Computed values

We ran rMS-RPBEl on the neutral v_Si defect (next to 6 Ru and 3 Zr) in ZrRuSi (Cc) (36-atom cell) (remark: doubtful: the average over energy may be far from the value at the Fermi level itself, and can even change the other way) and found that its electronic DOS in a window of about ±0.4 eV centered on the Fermi energy is 0.415 states/eV per atom.